Computed values

When Nb on Hf's site next to Sc on Hf's site in monoclinic HfO2 (P21/c) (in its lowest form at each charge) is calculated with DD-r2SCAN (remark: not checked against measurements), the relaxation volume (charge -1, Fermi level at the valence band top) is 0.4 Å³ and the relaxation volume (charge -1, Fermi level at the conduction band bottom) is -0.8 Å³.